With DFT (r2SCAN), we obtain for Pd2In3 in P-3m1 a net magnetic moment μ of 0.00 μ_B/atom.

With DFT (r2SCAN), we obtain for Tl₃ZnF₅ in P4̄3m a net magnetic moment μ of 0.00 μ_B/atom.

Calculations on Al2O3: α-Al2O3 with 1 Mg and 2 H added, and 1 Al removed, in charge state +1, structure 8af07a with our DFT code (PBEsol) yield an energy referenced to the starting point of -0.67 eV.

With DFT (r2SCAN), we obtain for Zr₂As in I4/mmm a calculated E_gap of 0.00 eV.

Calculations on cadmium ejected from its lattice site in GaP under an applied strain of −1% with VASP (LDA) yield an electron threshold energy for knock-on displacement of 373 keV, a Frenkel pair formation energy of 4.50 eV, an energy barrier for return of 0.411 eV and a pair relaxation volume ΔV_rel of -7.34 Å3.

Calculations on MgO in P6₃/mmc with DFT (r2SCAN) yield a net magnetic moment μ of 0.00 μ_B/atom.

With DFT (r2SCAN), we obtain for TlVO₂(TeO₃) in Pna2₁ an ε_∞ (r2SCAN) of 5.04.

With DFT (r2SCAN), we obtain for NbMo3ReSn in Cmcm a net magnetic moment μ of 0.00 μ_B/atom.

With VASP (PBEsol with hybrid band edges), we obtain for 20% CuBr-alloyed CuI:Li (N_Li = 10^15 cm⁻³, T_growth = 180 °C, anion share = 0.72) a decimal logarithm of the hole number density per cubic centimetre of 18.22 and an acceptor ionisation energy of 0.167 eV.

Calculations on Sc6Pt2Be in P-62m with DFT (r2SCAN) yield a net magnetic moment μ of 0.00 μ_B/atom.

With DFT (r2SCAN), we obtain for a (100)-oriented surface of Rh₃TlC in Pm3̄m (remark: on the Rh2C side of (100), nearest to Rh) a dissociation barrier of adsorbed H₂ (r2SCAN) of 0.11 eV, an E_TS for H₂ dissociation in r2SCAN of -0.24 eV and an E_ads(dissociated H₂, adjacent fragments, r2SCAN) of -0.45 eV.

Calculations on a (110)-oriented surface of SrB₄O₇ in Pmn2₁ with DFT (r2SCAN) yield a surface energy per unit area of 1.09 J/m2.